Simulation summary

Crystal  System  Functional  Remark  Result
the reaction Rh(CH2CHCH2)(CO)2* → Rh(CO)2* + CH2CHCH2* on Rh(100)  -  rev-vdW-DF2  this method missed its lab check; it probably has a faster way to split  energy barrier for the surface reaction from the adsorbed initial state 0.24 eV; saddle-point energy with respect to the gaseous reactant -3.49 eV
dissociation of adsorbed H2 into 2 adsorbed H atoms on Ir(111) at a N precoverage of 5.8 nm⁻²  surface cell area 1.03 nm²  r2SCAN+rVV10//rev-vdW-DF2  the same calculation in rev-vdW-DF2 missed its lab check on clean surfaces' barriers; a stray imaginary mode, so a lower structure may lie near; the saddle is mainly another motion than the bond's breaking; the top lies below the separated reactants or products  energy barrier for the surface reaction from the adsorbed initial state -0.02 eV